Simulation summary

At the the study of a defect in DD-RSH-CAM (with r2SCAN's lattice and size correction) level, interstitial F in Zn4Se3S [P-43m] shows a DD-RSH-CAM donor ionization energy of 2.63 eV, a DD-RSH-CAM acceptor ionisation energy of the defect, measured from the valence band edge of 0.60 eV and a deepest defect level from the nearest band edge (DD-RSH-CAM) of 0.60 eV.
At the DFT (r2SCAN) level, the (010) surface plane of monoclinic Cu₂CdGeTe₃S [Cm] shows a molecular H₂ adsorption energy (DFT, r2SCAN) of -0.08 eV.
According to DFT (r2SCAN), Fe5Al3Ge2 [Cmcm] has a density of 6.15 g/cm³, a formation energy ΔE_cp relative to the most competing phases of 74 meV/atom, a cohesive energy of 4.30 eV atom⁻¹ and an electronic DOS g(E_F) of 0.42 per eV per atom.
According to DFT (r2SCAN), a neutral Zn vacancy (VZn) in orthorhombic Ca₃Pd₂Zn₉ [Immm] (Zn-rich regime) has an E_form of 0.9 eV.
According to DFT (r2SCAN), rhombohedral Ca₄PdO₆ [R3̄c] has an ε_elec from r2SCAN of 4.67.
According to DFT (r2SCAN), calcite CaCO₃ has a depth of the hole polaron level of 2.10 eV, a stabilisation energy of the self-trapped hole relative to the delocalised hole of 0.92 eV and a depth of the self-trapped hole level on O of 2.10 eV.
According to r2SCAN+D4, monoclinic Bi₂OSe₂ [C2/m] has an exfoliation energy of 24.6 meV Å⁻² and a non-dispersion part of the exfoliation energy of 12.26 meV Å⁻².
At the r2SCAN+rVV10 level, tetragonal Sc₂TcAg [P4/mmm] shows a calculated energy gap of 0.0 eV.
At the HSE06, as a correction to r2SCAN level, the (011̄2) surface plane of rhombohedral Sr₃Al₂O₆ [R3̄m] (remark: the crystal distorts in a learned potential) shows an ionisation energy (IE) of the most stable crystal face calculated with HSE06 of 4.40 eV and an E_vac − E_C (HSE06) of -0.53 eV.
According to DFT (r2SCAN), tetragonal BiScO₄ [I4₁md] has a modulus of rigidity of 75 GPa and an E-modulus of 196 GPa.
At the r2SCAN, against HSE06's band edges level, Si substituting for P (SiP) in beta-CdP₂ [P4₃2₁2] shows a donor ionization energy of 1.87 eV, a defect acceptor level above the valence band edge of 0.73 eV and a deepest defect energy level (above the VBM or below the CBM, whichever is closer) of 0.73 eV.
According to r2SCANh, monoclinic Ba₈Ca₈La₈Bi₇NbO₄₈ [C2/m] has an E_f of -2.7 eV atom⁻¹.
According to the study of doping limits (r2SCAN, against HSE06's band edges), zinc-blende MgTe has a p-type Fermi level limit above E_v of 0.26 eV and an n-type Fermi-level pinning position below the conduction band edge of -0.12 eV.
At the DFT (r2SCAN) level, orthorhombic NiOsO₄ [Cmmm] shows a calculated energy gap of 0.0 eV.
According to hybrid DFT (HSE06), monoclinic CaCu₃Ni₄V₁₆O₄₈ [C2] has a density of 3.51 g/cm³ and a formation energy ΔE_cp relative to the most competing phases of 7 meV/atom.
According to DFT (r2SCAN), hexagonal LaMg₂ZnP₃ [P6₃/mmc] has an atomic volume of 23 A^3/atom.